DFT results

The (010) surface of cesium rhodium oxide Cs4RhO4 [No. 12] (9.9 Å thick film) was studied in HISS, where its magnetization M equals 0.33 μB/atom.

Zr3ScCo8Al4 intermetallic [No. 221] was studied in HSE12s (remark: doubtful), where its volume equals 15.5 Å^3/atom.

the hafnium zirconium sulfide Hf2Zr4S3 [No. 2] was studied in HSE06, where its volume equals 19.8 Å^3/atom.

Within r2SCAN, arsenic incorporated on the oxygen sublattice (AsO) (2-fold site) in palladium mercury rhodium oxide PdHgRh2O6 [No. 65] (substituted fraction x = 1/18) is found to have a substitution energy of 2.59 eV.

Within r2SCAN-L, the hafnium titanium bismuth antimonide Hf2Ti2BiSb [No. 107] is found to have a density of electronic states g(E) within roughly 0.4 eV on either side of the Fermi level of 0.690 states/eV per atom.

Ir2PdZn4 intermetallic [No. 139] was studied in r2SCAN+SOC, where its density of electronic states g(E) within roughly 0.4 eV on either side of the Fermi level equals 0.255 states/eV per atom.

Within r2SCAN+rVV10, the neutral thallium vacancy (VTl) (6-fold site) in calcium thallium mercury fluoride CaTl2HgF6 [No. 1] (30 atoms per supercell) is found to have a computed widest band gap in the vicinity of the Fermi level of 2.102 eV and a computed energy of the lowest unoccupied state relative to the highest occupied state of 0.561 eV.

The (101) surface of MgTi2Ga2 intermetallic [No. 127] (9.2 Å thick film) was studied in PBEsol, where its E_surf equals 1.90 J/m².

Magnesium incorporated on the titanium sublattice (MgTi) (12-fold site) in titanium selenide Ti5Se4 [No. 87] (substituted fraction x = 1/15) was studied in r2SCAN, where its lattice constant a equals 9.681 angstrom, its cell length c equals 3.523 angstrom, its mean dopant–neighbour distance over the 12 closest atoms equals 2.838 angstrom and its per-atom volume change ΔV/V0 equals 0.788 %.

Within PBEsol, Au2AgCa3PSb2 [No. 38] is found to have a frequency of the highest optical mode at Γ in the computed cell of 254.3 cm^-1.

The neutral boron vacancy (VB) in PuB2C [No. 166] (24 atoms per supercell) was studied in PBEsol, where its maximum displacement of a host atom from its unrelaxed position equals 0.217 angstrom.

The (100) surface of Sr4PbS5 [I4/mmm] (8.4 Å film) was studied in PBEsol, where its computed VBM–CBM gap equals 1.77 eV.

Within PBEsol, the (100) surface of ScPd5Ag2 [I4/mmm] (4.0 Å film) is found to have a density of electronic states g(E) within roughly 0.2 eV on either side of the Fermi level of 0.521 states/eV per atom.

The (100) surface of lanthanum palladium telluride LaPd6Te2 [No. 107] (4.1 Å thick film) was studied in BEEF-vdW, where its E_vac − EF equals 4.23 eV.

Within PBEsol, the (010) surface of Ba3Ag4Sn2 intermetallic [No. 12] (7.2 Å thick film) is found to have a density of electronic states g(E) within roughly 0.2 eV on either side of the Fermi level of 0.672 states/eV per atom.

Within N12, Na5SbO5 [No. 12] is found to have a volume of 12.9 Å^3/atom.

Within SevenNet-l3i5 (machine-learned potential), Si substituting for Ti in TiAu2 [I4/mmm] (1 in 9) is found to have a substitution energy of 1.67 eV.

Within HSE03, Ti4NbN4 [I4/m] is found to have a computed VBM–CBM gap of 0.00 eV.

The (001) surface of CuRb2Cl2Br2 [No. 64] (10.7 Å thick film) was studied in LDA, where its VBM depth below vacuum equals 6.23 eV.

The (010) surface of FeMnSc2CGe2 [No. 8] (5.5 Å thick film) was studied in PET-OMat-S (machine-learned potential), where its E_surf equals 1.86 J/m².

The (010) surface of palladium silicide Pd13Si2 [No. 2] (12.0 Å thick film) was studied in r2SCAN, where its E_vac − EF equals 4.71 eV.

Within LDA, the neutral calcium vacancy (VCa) in Ca2MgGa3Al4 intermetallic [No. 115] (30 atoms per supercell) is found to have a density of electronic states g(E) within roughly 0.4 eV on either side of the Fermi level of 0.286 states/eV per atom.

The (111) surface of L12 Rh3Ta [No. 221] (6.7 Å thick film) was studied in HSE06 (remark: doubtful: it includes the strain energy of another functional's geometry), where its E_surf equals 2.76 J/m².

Within HSE06, the (11-20) surface of gold tin antimonide Au2SnSb [No. 166] (6.1 Å thick film) is found to have a computed VBM–CBM gap of 0.00 eV.

Within r2SCAN, the calcium beryllium phosphide CaBe2P2 [No. 164] is found to have a ΔHf of -0.85 eV per atom.

Indium incorporated on the silicon sublattice (InSi) in UBaSi2O8 [No. 63] (substituted fraction x = 1/4) was studied in HSE06 (remark: doubtful: it includes the strain energy of another functional's geometry), where its substitution energy equals 7.91 eV.

Within r2SCAN, a neutral Ti vacancy (6-fold site) in Ba2Ti5O9 [P4/mmm] (32-atom cell) is found to have a density of electronic states g(E) within roughly 0.4 eV on either side of the Fermi level of 0.292 states/eV per atom.

The (110) surface of TiNi2Cu intermetallic [No. 123] (6.4 Å thick film) was studied in r2SCAN+rVV10, where its E_vac − EF equals 4.77 eV.

Within OFR2, the tantalum niobium germanide Ta4NbGe [No. 38] (remark: doubtful: it includes the strain energy of another functional's geometry) is found to have an energy relative to the composition-weighted average of Nb5Ge and Ta5Ge in their Cmmm forms of 2.165 meV/atom.

Within r2SCAN, the neutral germanium vacancy (VGe) in NaGeCl3 [No. 161] (30 atoms per supercell) is found to have a mean radial displacement of the defect's first coordination shell (positive outward) of 0.662 angstrom and a maximum displacement of a host atom from its unrelaxed position of 0.952 angstrom.

Al4Ga4TeSe3S4 [No. 156] was studied in HSE06+D3, where its computed VBM–CBM gap equals 2.23 eV.

Nb substituting for W (site 1 of 3) in Ta3W3Mo [Cm] (1 in 12) was studied in r2SCAN, where its substitution energy equals 0.03 eV.